Q: What does PBEsol give for a (110)-oriented B2 CoHf surface in Pm-3m, no. 221 (11.0 Å thick) (remark: not the ground state)?
A: The specific surface energy is 1.88 J m⁻².

Q: What does PBE give for a (11-20)-oriented SnAu2La2As surface in P-6m2, no. 187 (9.4 Å thick)?
A: The specific surface energy is 0.73 J m⁻².